Simulation summary

amorphous HfO2 with 6.7 OH/nm², reaction [C7H7N]H* + Hf(NMe2)4 → [C7H7N]Hf(NMe2)3* + HNMe2 (Hf(NMe2)4 = tetrakis(dimethylamido)hafnium) at a full inhibitor layer of p-toluidine (bound by toluidine + OH* → C7H8N* + H2O; 4.2 per nm²), less one molecule per cell,, cell footprint 1.19 nm² by HSE06-D3(BJ)//r2SCAN+rVV10 (remark: not checked against measurements; an unconfirmed saddle; one patch of a glass that a learned potential made; other bonds change too) -> E_TS relative to the separated reactants 1.37 eV, activation barrier from the adsorbed state 2.28 eV